Calculations on an excess argon atom in a-TiN (in one cell, at the most stable site, with nearby atoms Ti 2.68, Ti 2.71, N 2.76, N 2.77, Ti 2.82, Ti 2.89, N 2.93, N 2.94, N 3.06, N 3.07, Ti 3.23, Ti 3.36, Ti 3.37 Å away, without zero-point energy) with PBEsol on rescaled r2SCAN geometries (remark: not checked against measurements; a site's energy may be too low, if the glass itself settled; a most stable site has a host atom moved to another place, and a lower one may have been missed; a learned potential made the glass) yield a solution energy at the most stable site (per atom, from Ar gas) of 2.49 eV. Calculations on an extra O atom in amorphous Ru50Ti50 (in one cell, at the most stable site, with nearby atoms Ti 1.99, Ti 2.04, Ti 2.06, Ti 2.07, Ru 2.15 Å away, without zero-point energy) with PBEsol on rescaled r2SCAN geometries (remark: not checked against measurements; a learned potential made the glass) yield a solution energy at the most stable site (per atom, from triplet O2 gas) of -4.37 eV. With PBEsol on rescaled r2SCAN geometries, we obtain for an excess oxygen atom in a-Ni55W45 (one amorphous cell, energetically most favourable site, W 2.02 Å, W 2.07 Å, W 2.09 Å, W 2.12 Å, W 2.20 Å nearby, zero-point energy excluded) (remark: not checked against measurements; a learned potential made the glass) a solution energy at the most stable site (per atom, from triplet O2 gas) of -2.40 eV. With r2SCAN on rescaled PBEsol geometries, we obtain for an excess oxygen atom in a-VN (begun with parallel moments, mean over cells, without zero-point energy) (remark: not checked against measurements; this functional tends to overestimate metals' moments; a most stable site has a host atom moved to another place, and a lower one may have been missed; the glass itself settled at a site, which makes this unsure; the magnetic state may change with the impurity at a site; a learned potential made the glass) a solution energy at the most stable site (per atom, from triplet O2 gas) of -3.53 eV. With PBEsol on rescaled r2SCAN geometries, we obtain for an excess hydrogen atom in a-W2C (ensemble average over cells, no zero-point contribution) (remark: not checked against measurements; a learned potential made the glass) a solution energy at the most stable site (per atom, from H2 gas) of -0.26 eV. Calculations on an extra S atom in amorphous Ta4N5 (in one cell, at the most stable site, with nearby atoms Ta 2.45, Ta 2.47, Ta 2.53, Ta 2.54, Ta 2.62, N 2.77 Å away, without zero-point energy) with PBEsol on rescaled r2SCAN geometries (remark: not checked against measurements; a most stable site has a host atom moved to another place, and a lower one may have been missed; a learned potential made the glass) yield a solution energy at the most stable site (per atom, from triplet S2 gas) of -2.87 eV. With DFT (r2SCAN), we obtain for an excess hydrogen atom in a-W36Si14N50 (in one cell, at the most stable site, with nearby atoms N 1.03, Si 2.31, W 2.59 Å away, without zero-point energy) (remark: not checked against measurements; a learned potential made the glass) a solution energy at the most stable site (per atom, from H2 gas) of -0.39 eV. With PBEsol on rescaled r2SCAN geometries, we obtain for an excess hydrogen atom in a-W4N (before zero-point correction, for one supercell, atom in its lowest-energy position 1.88 Å, 1.94 Å and 1.96 Å from three nearby W atoms) (remark: not checked against measurements; a learned potential made the glass) a solution energy at the most stable site (per atom, from H2 gas) of -0.45 eV. With PBEsol on rescaled r2SCAN geometries, we obtain for an excess nitrogen atom in a-W36Si14N50 (in one cell, at the most stable site, with nearby atoms Si 1.69, Si 1.74, W 2.15, W 2.30 Å away, without zero-point energy) (remark: not checked against measurements; the glass itself settled at a site, which makes this unsure; a learned potential made the glass) a solution energy at the most stable site (per atom, from N2 gas) of -1.20 eV. Calculations on an extra Br atom in amorphous Ti37Al27C36 (in one cell, at the most stable site, with nearby atoms Al 2.54, Ti 2.54, Ti 2.72, Ti 2.75, Al 2.79, Ti 2.93, Ti 3.18 Å away, without zero-point energy) with RPBE on rescaled r2SCAN geometries (remark: not checked against measurements; a most stable site has a host atom moved to another place, and a lower one may have been missed; a learned potential made the glass) yield a solution energy at the most stable site (per atom, from Br2 gas) of 0.19 eV. Calculations on an excess chlorine atom in a-Ta4N5 (in one cell, at the most stable site, with nearby atoms Ta 2.48, Ta 2.54, Ta 2.59, Ta 2.64, Ta 2.67, N 2.76, N 2.81 Å away, without zero-point energy) with RPBE on rescaled r2SCAN geometries (remark: not checked against measurements; a most stable site has a host atom moved to another place, and a lower one may have been missed; a learned potential made the glass) yield a solution energy at the most stable site (per atom, from Cl2 gas) of -0.11 eV. Calculations on an excess fluorine atom in a-Ti35Al15N50 (in one cell, at the most stable site, with nearby atoms Al 1.77, Ti 2.05, Al 2.61 Å away, without zero-point energy) with PBEsol on rescaled r2SCAN geometries (remark: not checked against measurements; a most stable site has a host atom moved to another place, and a lower one may have been missed; a learned potential made the glass) yield a solution energy at the most stable site (per atom, from F2 gas) of -5.17 eV. With DFT (r2SCAN), we obtain for an excess boron atom in a-Ti35Al15N50 (in one cell, at the most stable site, with nearby atoms N 1.44, Ti 2.06, Al 2.19, Ti 2.19, Ti 2.24, Ti 2.38 Å away, without zero-point energy) (remark: not checked against measurements; a site's energy may be too low, if the glass itself settled; a cell of the glass isn't fully settled; a most stable site has a host atom moved to another place, and a lower one may have been missed; a learned potential made the glass) a solution energy at the most stable site (per atom, from α-rhombohedral B) of -0.68 eV. Calculations on an excess boron atom in a-Ti60Ni40 (in one cell, at the most stable site, with nearby atoms Ni 2.12, Ni 2.17, Ti 2.32, Ti 2.39, Ti 2.44, Ti 2.45, Ti 2.53, Ti 2.56, Ti 2.59 Å away, without zero-point energy) with RPBE on rescaled r2SCAN geometries (remark: not checked against measurements; a most stable site has a host atom moved to another place, and a lower one may have been missed; a learned potential made the glass) yield a solution energy at the most stable site (per atom, from α-rhombohedral B) of -1.55 eV. With DFT (r2SCAN), we obtain for an excess fluorine atom in a-TaN (before zero-point correction, for one supercell, atom in its lowest-energy position 2.23 Å, 2.31 Å and 2.33 Å from three nearby Ta atoms) (remark: not checked against measurements; a most stable site has a host atom moved to another place, and a lower one may have been missed; a learned potential made the glass) a solution energy at the most stable site (per atom, from F2 gas) of -4.13 eV. With PBEsol on rescaled r2SCAN geometries, we obtain for an excess sulfur atom in a-WSi2 (in one cell, at the most stable site, with nearby atoms Si 2.32, W 2.37, W 2.43, W 2.56, Si 2.58 Å away, without zero-point energy) (remark: not checked against measurements; a most stable site has a host atom moved to another place, and a lower one may have been missed; a learned potential made the glass) a solution energy at the most stable site (per atom, from triplet S2 gas) of -0.78 eV. With DFT (r2SCAN), we obtain for an excess nitrogen atom in a-TiN (1 cell, minimum-energy site, neighbor distances d(Ti) = 1.89, 1.96, 1.98, 1.98 Å, excl. ZPE) (remark: not checked against measurements; a learned potential made the glass) a solution energy at the most stable site (per atom, from N2 gas) of -2.35 eV. Calculations on an excess chlorine atom in a-Ta75Si25 (in one cell, at the most stable site, with nearby atoms Ta 2.41, Ta 2.42, Ta 2.45, Ta 2.54, Ta 2.57, Si 2.74, Si 2.75 Å away, without zero-point energy) with PBEsol on rescaled r2SCAN geometries (remark: not checked against measurements; a most stable site has a host atom moved to another place, and a lower one may have been missed; a learned potential made the glass) yield a solution energy at the most stable site (per atom, from Cl2 gas) of 0.36 eV. Calculations on an excess bromine atom in a-Ti42Si8N50 (one amorphous cell, energetically most favourable site, Ti 2.50 Å, Ti 2.60 Å, Ti 2.71 Å, Ti 2.84 Å, Ti 3.12 Å nearby, zero-point energy excluded) with RPBE on rescaled r2SCAN geometries (remark: not checked against measurements; a site's energy may be too low, if the glass itself settled; a most stable site has a host atom moved to another place, and a lower one may have been missed; a learned potential made the glass) yield a solution energy at the most stable site (per atom, from Br2 gas) of -0.64 eV. With DFT (r2SCAN), we obtain for an excess fluorine atom in a-W64B20N16 (before zero-point correction, for one supercell, atom in its lowest-energy position 2.10 Å, 2.38 Å and 2.39 Å from three nearby W atoms) (remark: not checked against measurements; a cell of the glass isn't fully settled; a most stable site has a host atom moved to another place, and a lower one may have been missed; a learned potential made the glass) a solution energy at the most stable site (per atom, from F2 gas) of -2.22 eV. With PBEsol on rescaled r2SCAN geometries, we obtain for an extra C atom in amorphous Ti42C17N41 (in one cell, at the most stable site, with nearby atoms C 1.41, C 1.45, Ti 2.05, Ti 2.57 Å away, without zero-point energy) (remark: not checked against measurements; the glass itself settled at a site, which makes this unsure; a most stable site has a host atom moved to another place, and a lower one may have been missed; a learned potential made the glass) a solution energy at the most stable site (per atom, from diamond) of -0.06 eV. Calculations on an excess nitrogen atom in a-Ta50Si20N30 (1 cell, minimum-energy site, neighbor distances d(Ta) = 1.95, 2.08, 2.16, 2.17 Å, excl. ZPE) with RPBE on rescaled r2SCAN geometries (remark: not checked against measurements; the glass itself settled at a site, which makes this unsure; a learned potential made the glass) yield a solution energy at the most stable site (per atom, from N2 gas) of -1.06 eV. Calculations on an excess bromine atom in a-WSi2 (in one cell, at the most stable site, with nearby atoms W 2.55, W 2.59, Si 2.86, W 2.96 Å away, without zero-point energy) with RPBE on rescaled r2SCAN geometries (remark: not checked against measurements; a site's energy may be too low, if the glass itself settled; a most stable site has a host atom moved to another place, and a lower one may have been missed; a learned potential made the glass) yield a solution energy at the most stable site (per atom, from Br2 gas) of 1.57 eV.